Computed values

Crystal, Case, Method, Remark, Thermochemical threshold Eth(0 K) [eV]
gas-phase DEA channel Sn(NH2) + e⁻ → Sn⁻ + NH2, -, PBE0-D3(BJ)//ωB97X-D3(BJ), not checked against measurements, 1.72
"process e⁻ + HfF3(NH2) → HfF3⁻ + NH2 (DEA, gas phase)", -, B2GP-PLYP-D3(BJ)//ωB97X-D3(BJ), not checked against measurements, 3.40
the gas-phase dissociative ionization e⁻ + AlMe2(AsH3) → AlMe2 + AsH3⁺ + 2 e⁻, -, PBE0-D3(BJ)//ωB97X-D3(BJ), not checked against measurements, 10.07
gas-phase dissociative electron attachment e⁻ + NbEtCl4 → NbCl4⁻ + C2H5, -, r2SCAN-D4//ωB97X-D3(BJ), not checked against measurements, -0.91
gas-phase dissociative ionization e⁻ + IrCp(CO) → IrCp⁺ + CO + 2 e⁻, -, r2SCAN-D4//ωB97X-D3(BJ), not checked against measurements; a ground state's spin is unsure, 9.91
gas-phase ion-pair formation e⁻ + WCl5(NHMe) → WCl4(NHMe)⁺ + Cl⁻ + e⁻, -, ωB97M-V//ωB97X-D3(BJ), not checked against measurements, 6.57
gas-phase dissociative electron attachment e⁻ + Hf(MeCp)(NMe2)3 → Hf(MeCp)(NMe2)2 + NMe2⁻, -, r2SCAN-D4//ωB97X-D3(BJ), not checked against measurements, 3.25
electron ionization of gaseous OsO with loss of a neutral oxygen atom to leave Os⁺ + 2e⁻, -, ωB97M-V//ωB97X-D3(BJ), not checked against measurements; a ground state's spin is unsure; spin-contaminated; lacks the spin-orbit correction, 13.25
the gas-phase dissociative electron attachment e⁻ + SiHF2I → SiHF2⁻ + I, -, PBE0-D3(BJ)//ωB97X-D3(BJ), not checked against measurements, 1.70
gas-phase electron-impact dissociative ionization GaFBr + e⁻ → Br⁺ + GaF + 2e⁻, -, B2GP-PLYP-D3(BJ)//ωB97X-D3(BJ), not checked against measurements, 13.03
the gas-phase dissociative ionization e⁻ + GeMe2(NH2)2 → GeMe2(NH2)⁺ + NH2 + 2 e⁻, -, PBE0-D3(BJ)//ωB97X-D3(BJ), not checked against measurements, 9.54
reaction ReH4(g) + e⁻ → ReH3(g) + H⁻(g), -, B2GP-PLYP-D3(BJ)//ωB97X-D3(BJ), not checked against measurements; a ground state's spin is unsure, 2.29
gas-phase electron-impact dissociative ionization HOCH2CH2OH + e⁻ → H⁺ + HOCH2CH2O + 2e⁻, parent molecule: ethylene glycol, ωB97M-V//ωB97X-D3(BJ), -, 17.84
gas-phase DEA reaction CHFI + e⁻ → CHI⁻ + F, -, r2SCAN-D4//ωB97X-D3(BJ), not checked against measurements, 3.18
"dissociative (e,2e) ionization of gas-phase NiO(OH) to OH⁺ and neutral NiO", -, r2SCAN-D4//ωB97X-D3(BJ), not checked against measurements, 16.53
gas-phase electron-impact dissociative ionization SnCl(OH)3 + e⁻ → Cl⁺ + Sn(OH)3 + 2e⁻, -, ωB97M-V//ωB97X-D3(BJ), not checked against measurements, 16.72
the gas-phase ion-pair formation e⁻ + AlH2(SiH3) → AlH(SiH3)⁺ + H⁻ + e⁻, -, B2GP-PLYP-D3(BJ)//ωB97X-D3(BJ), not checked against measurements, 9.45
reaction WOS2(g) + e⁻ → WS2(g) + O⁻(g), -, PBE0-D3(BJ)//ωB97X-D3(BJ), not checked against measurements; a ground state's spin is unsure, 4.98
gas-phase dissociative ionization e⁻ + Rh(chd) → Rh⁺ + chd + 2 e⁻, "chd: 1,3-cyclohexadiene", B2GP-PLYP-D3(BJ)//ωB97X-D3(BJ), not checked against measurements; an atom's spin-orbit lowering may be too small, 9.55
gas-phase dissociative electron attachment e⁻ + InCl(NEtMe) → In(NEtMe) + Cl⁻, -, CCSD(T)//ωB97X-D3(BJ), not checked against measurements, -1.21
gas-phase ion-pair formation e⁻ + CF2=C=CF2 → C3F3⁺ + F⁻ + e⁻, parent molecule: tetrafluoroallene, PBE0-D3(BJ)//ωB97X-D3(BJ), not checked against measurements, 9.93
the gas-phase dissociative ionization e⁻ + SiF3(OMe) → SiF3⁺ + OCH3 + 2 e⁻, -, CCSD(T)//ωB97X-D3(BJ), not checked against measurements, 14.56
gas-phase dissociative ionization e⁻ + InMe2(NCO) → InMe(NCO)⁺ + CH3 + 2 e⁻, -, ωB97M-V//ωB97X-D3(BJ), not checked against measurements, 9.65
electron-impact cracking of SnO(OH) gas to SnO⁺ + OH + 2e⁻, -, B2GP-PLYP-D3(BJ)//ωB97X-D3(BJ), not checked against measurements, 11.45